First-principles data

| Formula | Space group | Method | Result |
|---|---|---|---|
| NaNb₂O₈As | P2₁/c | r²SCAN | calculated band gap 3.38 eV |
| AlCuSc₄ | Cm | r²SCAN | net magnetic moment 0.33 μB per atom |
| breathing pyrochlore Cr₄GaLiO₈ | - | r2SCAN+U | distance to the next valence band of its spin 0.00 eV |
| UAuRbSe₃ | Cmcm | r2SCAN+rVV10 | band centre from the valence band top (filled shells, U 5f) -0.68 eV; electrons per atom (filled shells, Se 4p) 4.6; band centre from the valence band top (filled shells, Se 4p) -2.80 eV |